Simulation summary

crystal; symmetry; case; theory; remark; result
alpha-Sn; Fd-3m; holes; HSE06 + spin-orbit coupling; -; "highest power factor over relaxation time (with a coefficient of at least 100 microvolt per K, 300 K) 2.9 ×10¹⁰ W/(m K² s); highest power factor over relaxation time (with a coefficient of at least 100 microvolt per K, 600 K) 12 ×10¹⁰ W/(m K² s); highest power factor over relaxation time (with a coefficient of at least 100 microvolt per K, 900 K) 27 ×10¹⁰ W/(m K² s)"
Ag3 Br2 F6 Sb1; C2/m, monoclinic; Br 3d XPS peak, reference: BiOBr, in space group 129; r²SCAN; -; "binding energy from the valence band top 67.97 eV; binding energy shift 1.67 eV; initial state part of the shift 1.19 eV; screening part of the shift 0.49 eV"
MgTe (magnesium telluride); R-3m, rhombohedral; at 300 K; r2SCAN+rVV10; -; "frequency below which heat is carried (50%) 33 cm-1; frequency below which heat is carried (90%) 73 cm-1"
KPaAs2; R-3m; at 300 K; r2SCAN+rVV10; -; "frequency below which heat is carried (50%) 63 cm-1; frequency below which heat is carried (90%) 104 cm-1"
PbO (lead(II) oxide); Pmn21, orthorhombic; -; r2SCAN+rVV10; -; "highest phonon frequency 535 cm-1; highest longitudinal phonon frequency at gamma 535 cm-1; mean phonon frequency 205 cm-1; Debye temperature of the mean phonon frequency 392 K; widest phonon gap 0 cm-1; zero point energy 38.0 meV/atom"
Ga1 Rh1 Se3; Pnma, orthorhombic; -; r2SCAN+rVV10; -; "rms displacement at 298 K (Ga, a) 0.112 Å; rms displacement at 298 K (Ga, b) 0.097 Å; rms displacement at 298 K (Ga, c) 0.109 Å; rms displacement at 298 K (Rh, a) 0.082 Å; rms displacement at 298 K (Rh, b) 0.072 Å; rms displacement at 298 K (Rh, c) 0.084 Å"
Cd7 Mg1 Te8; F-43m, cubic; Te 3d5/2 XPS peak; HSE06; -; binding energy from the valence band top 568.77 eV
Ag1 Cs2 S4 Ta1; Fddd, orthorhombic; -; r2SCAN and r2SCAN+rVV10; -; static permittivity 6.2
Ag2 Ge1 S2 Se2 Sr1; C2, monoclinic; -; r²SCAN; -; "largest shear thickness coupling k2 5.7 %; largest clamped film e31f 0.56 C/m²; largest harvesting figure 2.0 GPa"
Co2FeSi; P4/mmm; -; PBEsol; -; "plasma energy (carriers by spin, majority) 4.0 eV; states at Fermi level (carriers by spin, majority) 0.18 per eV per atom; electron phonon coupling lambda (carriers by spin, majority) 0.22; transport electron phonon coupling (carriers by spin, majority) 0.25; plasma energy (carriers by spin, minority) 2.4 eV; states at Fermi level (carriers by spin, minority) 0.40 per eV per atom"
Ag2CdGeTe2Se2; C2; holes; HSE06 + spin-orbit coupling; -; "Seebeck coefficient at 600 K (doping 1e+18 per cm³) 568 μV/K; Seebeck coefficient at 600 K (doping 1e+19 per cm³) 376 μV/K; Seebeck coefficient at 600 K (doping 1e+20 per cm³) 206 μV/K; Seebeck coefficient at 600 K (doping 1e+21 per cm³) 95 μV/K"
orthorhombic calcium hafnate; Pnma, orthorhombic; free carriers (electrons); HSE06 + spin-orbit coupling; -; "Seebeck coefficient at 600 K (doping 1e+18 per cm³) -613 μV/K; Seebeck coefficient at 600 K (doping 1e+19 per cm³) -417 μV/K; Seebeck coefficient at 600 K (doping 1e+20 per cm³) -236 μV/K; Seebeck coefficient at 600 K (doping 1e+21 per cm³) -113 μV/K"
Ba2 Gd1 In1 Se5; Cmc21, orthorhombic; -; r2SCAN+rVV10; -; "highest phonon frequency 249 cm-1; highest longitudinal phonon frequency at gamma 249 cm-1; mean phonon frequency 116 cm-1; Debye temperature of the mean phonon frequency 223 K; widest phonon gap 22 cm-1; zero point energy 21.6 meV/atom"
Ba2SiS4 (barium thiosilicate); Pnma, orthorhombic; -; r2SCAN+rVV10; -; "rms displacement at 298 K (S, a) 0.118 Å; rms displacement at 298 K (S, b) 0.129 Å; rms displacement at 298 K (S, c) 0.142 Å"
apatite-type strontium fluorovanadate; -; -; r²SCAN; -; "vibrational free energy (50 K) 63 meV/atom; vibrational free energy (100 K) 61 meV/atom; vibrational free energy (200 K) 48 meV/atom; vibrational free energy (298 K) 27 meV/atom; vibrational free energy (600 K) -72 meV/atom; vibrational free energy (1000 K) -260 meV/atom"
Os2 Pr1 Si2; I4/mmm, tetragonal; -; r²SCAN; -; phonon energy below which half of the resistivity at 77 K lies 14 meV
CuMn2(PO4)2; P-1; at 600 K; r2SCAN+U; -; "lattice thermal conductivity 3.4 W/(m K); isotopically pure lattice thermal conductivity 3.4 W/(m K); lattice thermal conductivity in 100 nm grains 2.8 W/(m K); lattice thermal diffusivity 1.1 mm²/s; isochoric heat capacity 3.08 MJ/(m³ K); heat capacity weighted anharmonic linewidth percent of frequency 3.9"
Li4Ba3Sn8; C2/m; holes; HSE06 + spin-orbit coupling; -; "Seebeck coefficient at 600 K (doping 1e+18 per cm³) -53 μV/K; Seebeck coefficient at 600 K (doping 1e+19 per cm³) -53 μV/K; Seebeck coefficient at 600 K (doping 1e+20 per cm³) -49 μV/K; Seebeck coefficient at 600 K (doping 1e+21 per cm³) 48 μV/K"
Ag2 Ge1 Hg1 S4; I-42m, tetragonal; holes in the valence band; HSE06 + spin-orbit coupling; -; "Seebeck coefficient at 300 K (doping 1e+18 per cm³) 562 μV/K; Seebeck coefficient at 300 K (doping 1e+19 per cm³) 368 μV/K; Seebeck coefficient at 300 K (doping 1e+20 per cm³) 197 μV/K; Seebeck coefficient at 300 K (doping 1e+21 per cm³) 92 μV/K"
HTB-iron(III) fluoride; -; -; r2SCAN+U; -; "rms displacement at 298 K (Fe, a) 0.081 Å; rms displacement at 298 K (Fe, b) 0.082 Å; rms displacement at 298 K (Fe, c) 0.079 Å; rms displacement at 298 K (F, a) 0.119 Å; rms displacement at 298 K (F, b) 0.117 Å; rms displacement at 298 K (F, c) 0.120 Å"
Sc2 Si3; Fdd2, orthorhombic; -; r²SCAN; -; "highest mode slope 5.9 cm-1/GPa; highest mode Gruneisen parameter 1.65; least Gruneisen parameter of modes from 50 cm-1 1.0; bulk modulus 108 GPa"
Ge1 O4 Sn1; I41md, tetragonal; -; r²SCAN; -; "vibrational free energy (50 K) 76 meV/atom; vibrational free energy (100 K) 76 meV/atom; vibrational free energy (200 K) 69 meV/atom; vibrational free energy (298 K) 56 meV/atom; vibrational free energy (600 K) -19 meV/atom; vibrational free energy (1000 K) -172 meV/atom"
K2 P3; Fmmm, orthorhombic; -; r2SCAN+rVV10; -; "rms displacement along one axis at 0 K (K) 0.066 Å; rms displacement along one axis at 0 K (P) 0.062 Å"
Fe4 Mg3 O24 V6; P-1, triclinic; -; r2SCAN+U and HSE06; has imaginary modes; "electronic permittivity 4.16; refractive index 2.04; birefringence 0.075; reflectance below the gap 0.117; electronic polarisability 56.5 Å³ per formula unit; highest polar longitudinal frequency 1038 cm-1"